A15 Nb3Sn [Pm-3n] / PBE (remark: doubtful) / D(E) averaged from about 0.4 eV below to about 0.4 eV above E_F 1.079 states/eV per atom
YTiZr2 [P3m1], Lu substituting for Zr (site 2 of 6), 16.7% Lu / PBEsol / D(E) averaged from about 0.4 eV below to about 0.4 eV above E_F 1.346 states/eV per atom
Co1 Fe1 Ni6 [P4/mmm], neutral V_Ni center (next to 4 Co and 8 Ni), 32-atom supercell / PBEsol / D(E) averaged from about 0.4 eV below to about 0.4 eV above E_F 1.151 states/eV per atom / spin polarisation of the electronic states near the Fermi level -67.10 % / net μ_spin per cell 33.44 μ_B / largest local spin magnetic moment μ_spin 2.801 μ_B
Hf1 N3 Ti1 Zr1 [P3m1], neutral V_Ti center, 24-atom supercell / r²SCAN / D(E) averaged from about 0.4 eV below to about 0.4 eV above E_F 0.286 states/eV per atom
Al1 Cu1 Se4 Si1 [C2] / PBE (remark: doubtful) / D(E) averaged from about 0.4 eV below to about 0.4 eV above E_F 0.289 states/eV per atom
Ni1 Zr2 [I4/mcm], Cu_Ni center, 25% Cu doping, +1.2% biaxial strain in the (001) plane / PBE+SOC / D(E) averaged from about 0.4 eV below to about 0.4 eV above E_F 1.074 states/eV per atom
lanthanum metal [I4/mmm], Zr_La center, 1 in every 36 substituted / WC / D(E) averaged from about 0.4 eV below to about 0.4 eV above E_F 1.592 states/eV per atom
rock-salt indium mononitride [Fm-3m] / r²SCAN / D(E) averaged from about 0.4 eV below to about 0.4 eV above E_F 0.012 states/eV per atom